DFT results

InGaZnO4 with an amorphous structure, O atom (bonded to 1 In, 1 Ga and 1 Zn; 3.60 Å from the defect) at an O vacancy (charge +2; the missing O was bonded to 1 In, 2 Ga and 1 Zn; nearest metals Ga at 2.3 Å, In at 2.4 Å, Ga at 2.5 Å, Ga at 2.8 Å and Zn at 2.9 Å); r²SCAN (remark: such values missed their lab check; a learned potential made the glass); quadrupole coupling C_Q of ¹⁷O 4.67 MHz; field-gradient asymmetry η 0.70